Computed values

rev-vdW-DF2 gives B2 CoFe (Pm-3m) a density of states within about 0.2 eV of the Fermi energy of 0.875 states/eV per atom, an avg. Fermi velocity vF of 3.453 10⁵ m/s, a spin polarization near the Fermi level of -62.94 % and a highest spin moment of any atom of 2.718 μ_B. Experimentally, it has an ordered moment of 2.9 μB (for Fe).

DFT-PBEsol predicts that PtCuAgZn (P4mm, No. 99) (remark: without LO-TO splitting) has an ω_max(Γ) of 221 cm⁻¹.